We ran r2SCAN molecular dynamics on one impact of a neutral 4 eV Xe atom on pristine platinum (111) surface (angle to normal: 45°, impact parameters: 1.34 Å and 1.03 Å (two top-layer Pt atoms), slab temperature: 0 K, depth origin: topmost host atom, positive downward) (remark: one trajectory, not a mean) and found that its distance from the projectile to its nearest atom (at 166.1 fs) is 2.39 Å, its distance from the projectile to its nearest atom (at 172.1 fs) is 2.39 Å, its distance from the projectile to its nearest atom (at 250.1 fs) is 3.07 Å, its distance from the projectile to its nearest atom (at 286.1 fs) is 3.28 Å, its distance from the projectile to its nearest atom (at 322.1 fs) is 3.59 Å and its distance from the projectile to its nearest atom (at 394.1 fs) is 4.38 Å.

When one impact of a neutral 15 eV Ar atom on bare W(110) (incident along the normal, on a line that passes 0.87 Å from W at the top and 0.84 Å from W 2.1 Å below the top, slab at 0 K, depths below the host's highest atom, negative above it) is calculated with r2SCAN molecular dynamics (remark: one trajectory, not a mean), the distance from the projectile to its nearest atom (at 47.9 fs) is 2.16 Å, the distance from the projectile to its nearest atom (at 59.5 fs) is 2.31 Å, the distance from the projectile to its nearest atom (at 80 fs) is 2.97 Å, the distance from the projectile to its nearest atom (at 89.8 fs) is 3.44 Å, the distance from the projectile to its nearest atom (at 99.5 fs) is 3.82 Å and the distance from the projectile to its nearest atom (at 118.8 fs) is 4.52 Å.

When one impact of a neutral 25 eV H atom on bare monoclinic HfO2(-111) (incident along the normal, aimed at a point 0.1 Å from the highest Hf atom, on a line that passes 1.69 Å from O at the top and 0.10 Å from Hf 0.9 Å below the top, slab at 0 K, depths below the host's highest atom, negative above it) is calculated with r2SCAN molecular dynamics (remark: one trajectory, not a mean), the distance from the projectile to its nearest atom (at 5.7 fs) is 1.14 Å, the distance from the projectile to its nearest atom (at 6.6 fs) is 1.66 Å, the distance from the projectile to its nearest atom (at 7.6 fs) is 1.94 Å, the distance from the projectile to its nearest atom (at 8.5 fs) is 2.36 Å and the distance from the projectile to its nearest atom (at 9.4 fs) is 2.86 Å.

When one impact of a neutral 50 eV Ar atom on Si(100)-2×1 fully covered by Cl-Si-Si-Cl dimers (incident along the normal, aimed at a point 0.1 Å from the highest atom, which is Cl, on a line that passes 0.10 Å from Cl 1.9 Å above the top and 0.67 Å from Si at the top, slab at 0 K, depths below the host's highest atom, negative above it) is calculated with r2SCAN molecular dynamics (remark: one trajectory, not a mean), the distance from the projectile to its nearest atom (at 0.8 fs) is 3.68 Å, the distance from the projectile to its nearest atom (at 5 fs) is 3.03 Å, the distance from the projectile to its nearest atom (at 9.2 fs) is 2.38 Å, the distance from the projectile to its nearest atom (at 13.5 fs) is 1.76 Å, the distance from the projectile to its nearest atom (at 18.8 fs) is 1.35 Å and the distance from the projectile to its nearest atom (at 20.1 fs) is 1.38 Å.